Simulation summary

With r2SCAN, we obtain for CeTh2O6 (P-3m1) an energy separation between the two highest valence bands of 0.04 eV.